DFT results

Task: estimate the PBE0-D3(BJ)/SMD//B3LYP-D4 result for water-induced Ga–O bond scission in aqueous Ga(OH)F(H2O)-OGa(OH)2(H2O) (a molecular model of Ga2O3) (hydrolysis pathway, in pure water, 3 extra water molecules treated explicitly) (remark: this method missed its lab check; the metal has fewer neighbors than in many solids, so may react far more easily than its film; the metal may hold too few waters; ωB97M-V's barriers on metals are below measured ones; forms with a further bridge, which can be much lower, were left out).
Answer: maximum Gibbs energy rise from the reactants or any minimum to a later transition state at 25 °C 31.2 kJ mol⁻¹ and per-bond log10 TST rate (rate in s⁻¹) in water alone at T = 25 °C 7.3

Task: estimate the RPBE at r2SCAN's lattice result for N at a substitutional site neighboring N at a substitutional site in diamond cubic silicon (0 charge state, D_3d symmetry).
Answer: ⟨d(N–Si)⟩ (other N of the defect pair, 3 neighbors, 64-site cell, 1 k-point) 1.847 Å and mean N–Si distance (one N of the defect pair to 3 Si neighbours, 64-site cell, 1 k-point) 1.847 Å

Task: estimate the HSE06 (partly with r2SCAN force constants) + T-matrix and Boltzmann transport result for C-site vanadium in beta-silicon carbide (1×10²⁰ cm⁻³ defects in the +3 charge state, V displaced on relaxation into an interstitial–vacancy-like pair, without phonon–carrier scattering) (remark: the same calculation in r2SCAN missed its lab check on dopants that give free carriers).
Answer: avg. phonon-defect scattering rate (ΔM only, f = 2 THz) 0.14 ns⁻¹, avg. phonon-defect scattering rate (ΔM only, f = 3 THz) 0.83 ns⁻¹, avg. phonon-defect scattering rate (ΔM only, f = 4 THz) 3.4 ns⁻¹, avg. phonon-defect scattering rate (ΔM only, f = 6 THz) 40 ns⁻¹, avg. phonon-defect scattering rate (ΔM only, f = 8 THz) 110 ns⁻¹ and avg. phonon-defect scattering rate (ΔM only, f = 12 THz) 40 ns⁻¹

Task: estimate the r2SCAN+rVV10 result for P42/nmc-phase Hf0.5Zr0.5O2 whose cation sites are 3.12% Mg and whose O sites are 1.56% vacant, the vacancies compensating the dopant (Zr16Hf15MgO63 SQS supercell, one configuration, matched to the polar phase's (001) plane at -1% biaxial strain, own lowest-energy orientation) (remark: this method missed its lab check).
Answer: total energy relative to the ferroelectric orthorhombic (Pca2_1) film 38.3 meV per formula unit

Q: What does rev-vdW-DF2 give for platinum cluster (n = 4) on a bare GaN(10-10) substrate (before reaction with the surface) (remark: the same calculation in r2SCAN+rVV10 missed its lab check)?
A: The energy of the heaped or upright form less the flat-lying form is 0.36 eV.

Task: estimate the r2SCAN with semicore states result for an In atom (bonded to 5 O at 2.06 to 2.17 Å) in amorphous InGaZnO4 (a-InGaZnO4) (defect-free quenched configuration #7) (remark: such values missed their lab check, which had only other elements; a learned potential made the glass).
Answer: quadrupole coupling constant C_Q of ¹¹⁵In 301 MHz

Q: What does LDA on r2SCAN+rVV10 geometries give for a slab model of the monoclinic Hf0.5Zr0.5O2 (001) surface (P21/c, free-standing, 4 cation layers) (2 H2O adsorbed on each side of the slab per 27 Å² cell, alternating Hf and Zr cation planes) (remark: not checked against measurements)?
A: The excess energy over the bulk monoclinic (P21/c) polymorph and free H2O molecules at 0 K is -163.7 meV per cation and the bulk energy difference ΔE, parent phase minus monoclinic (P21/c) phase is 0.3 meV per cation.

Task: estimate the rev-vdW-DF2//r2SCAN+rVV10 result for the reaction Ru(C5H5)* + H2 → RuH* + CpH on hydroxylated monoclinic ZrO2(-111), with 4.5 bridging OH per nm², carrying the product of O-H* + RuCp2 → O-Ru(C5H5)* + CpH (1.33 nm² cell) (remark: not checked against measurements; the precursor's own reaction is doubtful).
Answer: E(adsorbed products) − E(separated reactants) 0.28 eV, overall reaction energy, separated reactants to separated products 3.20 eV and desorption energy E_des of the gas-phase product 2.93 eV

Q: What does RPBE//rev-vdW-DF2 give for H atom transfer from adsorbed CH3CHCHC to the Al-terminated RuAl(100) surface, leaving CH2CHCHC* (remark: not checked against measurements)?
A: The reaction energy relative to isolated adsorbed species, without coadsorbate interactions is 0.34 eV.

Q: What does HSE06 ΔSCF on r2SCAN geometries give for Mg on Si's site next to a vacancy of N in beta-Si3N4 [P63/m] (charge -1, on the N site with 3 Si at 1.73 Å, atom: Si with 3 N at 1.74 to 1.77 Å, 1.6 Å from the defect) (remark: such values missed their lab check; the frozen core may make Si's shifts 10 to 20% too large)?
A: The Si 2p XPS chemical shift relative to the defect-free host is -0.47 eV.

Task: estimate the HSE06 ΔSCF on r2SCAN+rVV10 geometries result for an I atom (in H2ISi; bonded to Si, and to Si of the surface) of reacted SiH2I2 (split into H2ISi (on Ge and Si) and I (on Si)) on buckled-dimer Si0.5Ge0.5(100)p(2×2) surface without adsorbates (adsorbed at a surface density of 0.82 × 10¹⁴ per cm²) (remark: not checked against measurements; one random arrangement of the alloy; other products may be lower).
Answer: I 3d5/2 core-level shift (CLS) from the line of I bound to Si in gas-phase SiH2I2 -0.98 eV

Task: estimate the ωB97X-D3(BJ) result for the addition reaction VOCl3 + HCl → V(OH)Cl4 in the gas phase.
Answer: r(H···Cl) in the product (cleaved bond) 3.64 Å, Mayer bond order (MBO) of the cleaved H–Cl bond in the product 0.00, r(V–Cl) for the bond formed in the product 2.12 Å, MBO(V–Cl) for the new bond in the product 1.21, r(H–O) for the bond formed in the product 0.97 Å and MBO(H–O) for the new bond in the product 0.91

Q: What does transition-state theory on rev-vdW-DF2//r2SCAN+rVV10 give for Mo(C6H6)2 adsorbed on a full inhibitor layer of aniline (bound by aniline → C6H6N* + ½ H2; 2.0 per nm²), less one molecule per cell, on bare W(110) slab (1.48 nm² of surface per supercell) (remark: not checked against measurements; a structure isn't fully relaxed; with estimated vibrations)?
A: The Arrhenius E_a for molecular desorption at 250 °C is 3.73 eV, the log10[k_des,mol (s⁻¹)] at 150 °C is -26.9, the log10[k_des,mol (s⁻¹)] at 250 °C is -18.3 and the log10[k_des,mol (s⁻¹)] at 350 °C is -12.6.

Q: What does r2SCAN+rVV10 give for the reaction Mo(PhEt)2 → Mo(PhEt)* + PhEt* (Mo(PhEt)2 = bis(ethylbenzene)molybdenum) at a full inhibitor layer of bis(dimethylamino)dimethylsilane (bound by SiMe2(NMe2)2 → SiC4H12N* + C2H6N*; 1.1 per nm²), less one molecule per cell, on bare TiN(100) (1.78 nm² cell) (remark: not checked against measurements; a structure isn't fully relaxed)?
A: The E(adsorbed products) − E(separated reactants) is -2.23 eV.

Task: estimate the RPBE//rev-vdW-DF2 result for chlorine loss from adsorbed MoOCl3 (MoOCl3* → MoOCl2* + Cl*) on the Mo/Si-terminated (110) slab of tetragonal MoSi2 (remark: this method puts whole depositions too far uphill).
Answer: reaction energy relative to isolated adsorbed species, without coadsorbate interactions 0.16 eV

Task: estimate the r2SCAN on r2SCAN+rVV10 geometries result for a Ru atom (bonded to 8 C) of intact adsorbed RuCpEt(CO)2 on Ru(0001) with a quarter monolayer of atomic oxygen adsorbed at hcp hollows in a (2×2) arrangement (adsorbed at a surface density of 0.99 × 10¹⁴ per cm²) (remark: at best metastable, as a reacted form is lower).
Answer: ground-state partial charge on Ru from Bader analysis 0.69 e, Bader charge of Ru with the core hole (hole charge included) 0.31 e and core-hole-induced increase in the adsorbate's Bader electron count (overestimates CT) 0.98

Q: What does DFT-r2SCAN give for orthorhombic HfO2 (Pbcn, nonpolar) with cation substitution levels of 3.12% Y and 3.12% Gd and a compensating O-site vacancy fraction of 1.56% (no applied stress, one SQS realization with cell contents Hf30YGdO63) (remark: not checked against measurements)?
A: The energy difference from the polar Pca2_1 phase, E − E(Pca2_1) is 47.5 meV per formula unit.

Q: What does DFT-r2SCAN give for ZrO2 (polar orthorhombic Pca2₁) doped with Ga on 6.25% of the cation sublattice and charge-balanced by vacancies on 1.56% of O sites ((001) film, -2% biaxial strain, Zr30Ga2O63 SQS cell, single domain, axis 1 = long axis, axis 3 ∥ P (fluorite reference)) (remark: not checked against measurements)?
A: The e31 is -0.32 C m⁻², the e32 is -1.99 C m⁻², the e15 is 0.02 C m⁻² and the e24 is 1.08 C m⁻².

Q: What does rev-vdW-DF2 give for the reaction CCCHCHCC* → CHCHCC* + C2* on Si/Ti-terminated C54-TiSi2(131) (axes a < b < c) (remark: the saddle has no imaginary mode on a rigid slab; a much lower path may exist; the saddle is mainly another motion than the bond's breaking)?
A: The length of the breaking C-C bond at the TS is 2.26 Å, the net adsorbate charge at the transition state from Bader analysis is -4.74 e and the ZPE(TS) − ZPE(reactant state) is -0.05 eV.

Task: estimate the HSE06 on r2SCAN+rVV10 geometries result for α-PbO2-type TiO2 with 2 Ta for Ti and 2 N for O in 8 formula units (lowest arrangement found, stress-free, space group P-1) (remark: not checked against measurements; the α-PbO2-type cell's phonons weren't tested).
Answer: calculated E_gap 3.30 eV

Q: What does PBE0-D3(BJ) give for the gas-phase reaction SiH3(NiPr2) + H2O → SiH3(OH) + HNiPr2 (remark: not checked against measurements; the barrier from the reactants' complex may be much higher)?
A: The single-step enthalpy barrier at 298 K from separated reactants is 61.9 kJ mol⁻¹ and the entropic term ΔS‡ of the one-step barrier at 298 K and 1 bar, measured from separated reactants is -171 J/(mol K).

Q: What does transition-state theory on optB88-vdW//r2SCAN+rVV10 give for HfCl4 adsorbed on a full inhibitor layer of ethanol (bound by EtOH + OH* → C2H5O* + H2O; 4.7 per nm²), less one molecule per cell, on amorphous Ta2O5 with 4.7 OH per nm² (1.27 nm² cell) (remark: not checked against measurements; one patch of a glass that a learned potential made; the slab has a lower form; with estimated vibrations)?
A: The Arrhenius E_a for molecular desorption at 250 °C is 1.28 eV, the log10[k_des,mol (s⁻¹)] at 150 °C is 2.2, the log10[k_des,mol (s⁻¹)] at 250 °C is 5.2 and the log10[k_des,mol (s⁻¹)] at 350 °C is 7.1.

Task: estimate the DFT-HSE06 result for a Si dangling bond (backed by two Ge and one O) with added O near the interface of HfO2/SiO2 on Si0.75Ge0.25(001) strained to Si (d = 0.4 Å from interface 4 into Si0.75Ge0.25, lower Si0.75Ge0.25(001)/SiO2 interface) (remark: one site in one model; one charge is only metastable; a lower structure may be missing; the passivant also bonds to other atoms; includes a wider rearrangement of the stack; this method missed its lab check).
Answer: ε(+1/-1) − E_VBM, Si0.75Ge0.25 -0.20 eV and ε(0/-1) − E_VBM, Si0.75Ge0.25 -0.36 eV

Q: What does ωB97M(2)//PBE0-D3(BJ) give for the gas-phase reaction W(CO)5(NMe3) → W(CO)5 + NMe3 (remark: this method missed its lab check)?
A: The bond dissociation enthalpy (BDE) at 298 K is 162.4 kJ mol⁻¹.

Q: What does scalar-relativistic LDA give for a single gas-phase pair of neutral S and Fe atoms (vs. E_cm, classical scattering on the repulsive part of V(r), lowest state found) (remark: not checked against measurements)?
A: The diffusion cross section at 100 eV is 2.83 Å², the diffusion cross section at 300 eV is 1.76 Å², the diffusion cross section at 1000 eV is 0.896 Å² and the diffusion cross section at 3000 eV is 0.418 Å².

Task: estimate the RPBE result for the Hf adatom on the Hf/Si-terminated (001) surface of C49 HfSi2 (ideal, unreconstructed surface) (remark: the same calculation in r2SCAN missed its lab check on pure metals' adatoms; its lowest form is Hf on Si's site plus Si adatom; a lower path may exist; uses lower magnetic states in which it wasn't relaxed; this ideal face wouldn't be stable in equilibrium).
Answer: migration barrier along [100] 1.01 eV, total activation energy of diffusion (E_form + E_mig) in the [100] direction, stoichiometric crystal at 300 °C 3.08 eV, saddle-point energy for migration along [100] relative to the path's lowest metastable state 0.84 eV, saddle-point energy for hopping along [100], referenced to the unreconstructed defect 0.95 eV, migration barrier across [100] 2.96 eV and diffusion activation energy normal to [100], including the defect formation energy, for the stoichiometric crystal at 300 °C 5.03 eV

Q: What does B3LYP-D4/C-PCM with no outer waters give for [Ca(H2PO4)(H2O)7]⁺ in aqueous solution (dodecahedral, singlet, ligand bound by 1 phosphoryl O, protonated at phosphoryl O ×2; ligand, in any protonation state: phosphate)?
A: The O–H bond length of the H with the most positive partial charge is 0.973 Å, the E_ZPE is 538.6 kJ mol⁻¹ and the calcium coordination number (CN) is 8.

Task: estimate the r2SCAN+rVV10 result for Hf(MeCp)2Me(OMe) adsorbed on bare Cu2O(111) (molecularly adsorbed at 0.81 per nm²) (remark: at best metastable, as a reacted form is lower in r2SCAN+rVV10).
Answer: shortest bond length between an Hf atom of the adsorbate and an O atom of the surface 2.18 Å, shortest bond length between an C atom of the adsorbate and an Cu atom of the surface 2.16 Å, shortest bond length between an O atom of the adsorbate and an Cu atom of the surface 1.91 Å, shortest bond length between an H atom of the adsorbate and an Cu atom of the surface 1.87 Å, largest change in Hf–O bond distance upon adsorption 0.338 Å and largest change in Hf–C bond distance upon adsorption 0.149 Å

Task: estimate the RPBE ΔSCF on r2SCAN+rVV10 geometries result for a C atom (bonded to 3 H and C) of intact adsorbed EtCOOH on Ir(111) (clean surface) (adsorbed at a surface density of 0.98 × 10¹⁴ per cm²) (remark: not checked against measurements; the hole is probably overscreened in this small cell).
Answer: ΔE_B(C 1s) relative to C bonded to 3 H and C in C2H5COOH(g), after adding the adsorbate-free surface's work function Φ -0.14 eV

Q: What does DFT-HSE06 give for Au in an interstitial position in monoclinic hafnium oxide (most stable geometry for each charge state) (remark: not checked against measurements)?
A: The change in defect formation energy at -1.5% volumetric strain under hydrostatic deformation, charge state +3, Fermi level at the VBM is 260 meV, the change in defect formation energy at +1.5% volumetric strain under hydrostatic deformation, charge state +3, Fermi level at the VBM is -305 meV, the formation energy at -2% (001) biaxial strain relative to the unstrained crystal, charge state +3, Fermi level at the valence band maximum is 441 meV, the formation energy at +2% (001) biaxial strain relative to the unstrained crystal, charge state +3, Fermi level at the valence band maximum is -542 meV, the strain-induced shift in formation energy for charge state q = +3 with E_F at the valence band maximum, uniaxial stress along [100], ε = -1% is 66 meV and the strain-induced shift in formation energy for charge state q = +3 with E_F at the valence band maximum, uniaxial stress along [100], ε = +1% is -74 meV.

Q: What does RPBE//rev-vdW-DF2 give for the reaction Rh(acac)2* → Rh(CH3C(O)CHC(CH2)O)(acac)* + H* on Si-terminated MnP-type RhSi(011) (axes b < a < c) (acac: acetylacetonate) (remark: this method puts whole depositions too far uphill)?
A: The reaction energy relative to isolated adsorbed species, without coadsorbate interactions is 0.46 eV.

Q: What does DFT-r2SCAN give for an O atom (bonded to 3 In and 1 Ga; 3.14 Å from the defect) at an O vacancy (charge 0; the missing O was bonded to 3 In and 1 Zn; nearest metals In at 1.7 Å, In at 1.8 Å, In at 2.7 Å, Zn at 2.7 Å and In at 3.6 Å) in amorphous oxide with a metal composition of In:Ga:Zn = 5:1:3 (remark: such values missed their lab check; a learned potential made the glass)?
A: The oxygen-17 quadrupolar coupling C_Q is -1.69 MHz and the electric-field-gradient (EFG) asymmetry η is 0.34.